crystal; symmetry; method; volume [Å³ per atom]
hexagonal CaAl2As2; #194; HSEsol; 22.8
tetragonal V3WRe5Al; #99; DFT-r2SCAN; 14.2
tetragonal Hf2AgTe; #129; DFT-r2SCAN; 22.8
tetragonal TaMo4Si; #131; DFT-r2SCAN; 15.4